Calculated properties

crystal	system	theory	remark	calculated Ge s gap-level centroid, E − E_VBM [eV]	calculated lowest energy of the Ge-derived s level in the gap, relative to the valence band maximum [eV]	calculated upper limit of the Ge s impurity level in the bandgap, referenced to the VBM [eV]	electron filling of the in-gap Ge s impurity band [%]	Ge share of the in-gap Ge s level [%]
Zn2SnO4 (P4122) with Ge replacing 6.25% of the Zn atoms, i.e. 1.5×10²¹ Ge atoms per cm³	r2SCAN cell dimensions of the dopant-free crystal, periodic neutral dopants on 4-coordinate sites with O ligands, local point group 2, spin-orbit effects excluded	DFT (r2SCAN)	not checked against measurements; another form is close in energy, and other methods may prefer it	1.76	1.65	1.82	100	28